DFT results

| formula | symmetry | functional | result |
|---|---|---|---|
| RuCu2NaCl8 | P-1, #2 | r2SCAN+rVV10 | net magnetic moment μ 0.00 μB/atom |
| La$_{2}$Ni$_{4}$InSb$_{3}$ | P$\bar{4}$m2 | r2SCAN | C$_{abs}$/V of a small sphere in water (400–700 nm) 17 μm²/μm³; C$_{abs}$/V of a small sphere in water (700–1350 nm) 8.8 μm²/μm³ |
| Cs$_{2}$Rh$_{3}$S$_{4}$ | Fmmm | r2SCAN+rVV10 | number of 5p electrons per cesium atom in filled states 6.0; normalized first moment of the occupied Cs 5p projected density of states about the VBM -8.82 eV; number of 4d electrons per rhodium atom in filled states 8.0; normalized first moment of the occupied Rh 4d projected density of states about the VBM -2.48 eV; number of 3p electrons per sulfur atom in filled states 4.6; normalized first moment of the occupied S 3p projected density of states about the VBM -3.75 eV |
| CaMgAu$_{2}$Al$_{2}$ | P$\bar{3}$m1 | r2SCAN | absolute value of the nuclear quadrupole coupling constant of magnesium 2.58 MHz; Mg NQR frequency ν$_{NQR}$ (highest line) 0.774 MHz; electric field gradient (EFG) V$_{zz}$ at aluminum nuclei 3.03 ×10²¹ V/m²; EFG asymmetry (Al) 0.00; absolute value of the nuclear quadrupole coupling constant of aluminum 10.7 MHz; Al NQR frequency ν$_{NQR}$ (highest line) 3.22 MHz |
| tetragonal RbCrF$_{3}$ perovskite | - | r2SCAN+U shifted to the HSE06 gap | ordinary refractive index at 589 nm 1.60; refractive index n$_{c}$ at 589 nm 1.51 |
| AgCdScCl6 | P-31c | r2SCAN+rVV10 | average Bader volume per Ag atom 19.5 Å³; average Bader volume per Cd atom 15.7 Å³; average Bader volume per Sc atom 9.6 Å³; average Bader volume per Cl atom 28.5 Å³ |
| Ca3CrTa3N8 | R-3m | r2SCAN shifted to the HSE06 gap | n$_{∞}$ 3.07; electronic contribution to the dielectric constant 9.45; n(589 nm) 3.08; birefringence in the long-wavelength limit 0.561; Δn at 589 nm 0.327; optical absorption edge at 1 μm⁻¹ (direct transitions only) 1.18 eV |
| Ce$_{2}$Co$_{15}$Al$_{2}$ | R$\bar{3}$m | r2SCAN | shear elastic modulus 51.6 GPa; Young modulus 139 GPa; lateral contraction ratio ν 0.35; density 8.19 g cm⁻³; K 153 GPa; A$_{U}$ 0.91 |